Simulation summary

* MgSnPAs (space group I2_12_12_1, #24): TPSS average electron effective mass 0.10 mₑ
* chalcopyrite LiInTe2: LDA average electron effective mass 0.19 mₑ
* Ca3STe2 (space group P-3m1, #164): PBEsol average electron effective mass 0.36 mₑ
* As4SiS8 (space group F-43m, #216), 4.5 GPa: r2SCAN average electron effective mass 0.34 mₑ
* Zn8SeTe7 (space group Pmm2, #25): r2SCAN average electron effective mass 0.13 mₑ
* Cd6S2Se3Te (space group Pm), +1.6% uniaxial strain along [001], other dimensions held: PBEsol (remark: doubtful: the gap is so narrow that the bands may be inverted) average electron effective mass 0.05 mₑ
* SrHOCl (space group P6_3mc, #186), +0.75% biaxial strain parallel to (11-20): PBEsol average electron effective mass 0.40 mₑ
* beta-SiC: GFN1-xTB (tight binding) average electron effective mass 0.43 mₑ; vs experiment: electron mass 0.31 m_e (zincblende)
* C6H4BCl3N2Se (space group C2/m, #12): r2SCAN+D3(BJ) average electron effective mass 2.82 mₑ
* Ga2Al3As4Sb (space group Imm2, #44): TASK (remark: doubtful) average electron effective mass 0.21 mₑ
* CsKLaBiS4 (space group P2/m, #10), in the CsKLaBiSe4 lattice: HSE06 average electron effective mass 0.38 mₑ
* Sn2ZrPbO6 (space group P4mm, #99), 7.5 GPa: mTASK average electron effective mass 0.33 mₑ
* Mg2AlBiO6 (space group R3, #146), +1.6% biaxial strain parallel to (0001): PBEsol average electron effective mass 0.37 mₑ
* Ba3P2O2Se6 (space group P-3m1): PBEsol average electron effective mass 0.35 mₑ
* C5H12Cl2N2Pd (space group P2_12_12_1, #19): r2SCAN+rVV10 average electron effective mass 4.09 mₑ
* Mg8SeTe7 (space group Fmm2, #42), +0.75% biaxial strain parallel to (100): r2SCAN average electron effective mass 0.21 mₑ